Calculated properties

Crystal & Space group & Functional & Result \\
\hline
cubic TaTiW2 & F-43m, no. 216 & PBEsol & B0 236 GPa \\
rhombohedral ScAlO3 & R-3, no. 148 & r2SCAN & average electron effective mass 2.55 m_0 \\